DFT results

1. low-density a-InGaZnO4 model with ρ = 5.53 g·cm⁻³, In atom (neighbours O at 2.10, 2.12, 2.13 and 2.15 Å; nearest metal Ga at 3.08 Å; 2.22 Å from the defect) at an O vacancy holding one H (charge 0; as H on metal; the missing O was bonded to 2 In and 1 Ga; nearest metals In at 1.9 Å, Ga at 2.0 Å, In at 2.2 Å, Zn at 3.9 Å and Zn at 3.9 Å): HSE06 on r²SCAN geometries (remark: not checked against measurements; a learned potential made the glass; this method's Ga and In couplings were 30 to 70% too small in two measured radicals; the isotropic part lacks core polarization; this form is never the stable one in HSE06) isotropic hyperfine interaction with the indium-115 nucleus 1838 MHz, weakest principal hyperfine coupling to the indium-115 nucleus 1772 MHz, principal ¹¹⁵In hyperfine coupling constant of intermediate magnitude 1777 MHz, ¹¹⁵In A-tensor principal value (largest by absolute value) 1965 MHz